DFT results

r2SCAN+rVV10 run on otherwise clean Si(001)-(2×1) surface, loss peak (mostly the Ge-H stretch of GeH bonded to three Si) in the infrared difference spectrum (after less before, reacting groups only, field normal to the surface, 20 cm-1 line width) of the step Cl* + H* → HCl(g) (at neighbouring atoms of two dimers in one row (Si-Cl and Ge-H)), cell area 2.4 nm² (remark: the product may have lower forms) finished: harmonic wavenumber = 2095 cm-1
r2SCAN+rVV10 run on α-cristobalite SiO2(101) with a single-silanol density of 4.9 nm⁻², band of the Si-O stretch of OH bonded to Si (mixed with the motion of the slab's own bonds; the higher in wavenumber of 2 such; one mode per cell) at the reacting site after the step O-H* + SiMe2(NMe2)2 → O-SiMe2(NMe2)* + HNMe2, cell area 1.6 nm² (remark: such values missed their lab check in r2SCAN+rVV10; the product may have lower forms) finished: harmonic wavenumber = 966 cm-1
rev-vdW-DF2 run on hydroxylated m-HfO2(-111) with 2.3 terminal and 2.3 bridging OH groups per nm², band of the skeletal bend at Hf bonded to seven O (mixed with the Hf-O stretch of O bonded to C and Hf; antisymmetric Hf-O stretch of O bonded to C and two Hf; one mode per cell) at the reacting site after the step O-H* + Hf(OMe)4 → O-Hf(OMe)3* + MeOH, cell area 1.3 nm² (remark: such values missed their lab check in r2SCAN+rVV10; the product may have lower forms; less sure, as it couples to atoms that were held) finished: harmonic wavenumber = 451 cm-1
HSE06 at r2SCAN's lattice run on beta-silicon nitride, Ge incorporated on the Si sublattice neighboring C incorporated on the Si sublattice, charge -1, C1 symmetry, local vibrational mode: the only one found about its light atoms, mostly of atoms other than the defect's C, in a phonon gap (remark: its lab check passed, but had no case like this; the defect has a further local mode, which wasn't calculated) finished: harmonic wavenumber = 826 cm-1